DFT results

## AlN(0001), with NH2 on three in four of the top Al atoms and NH3 on the rest, carrying the product of N-H* + Ru(acac)2(CO)2 → N-Ru(acac)(CO)2* + Hacac, H2 adsorbed, 1.00 nm² cell, gas at 10 Pa
transition-state theory on ωB97M-V//r2SCAN+rVV10 results
remark: not checked against measurements; the polar slab has an unscreened field; the precursor's own reaction is doubtful
log₁₀ of the equilibrium fractional surface coverage of the undissociated molecule at 250 °C, reactions excluded: -7.8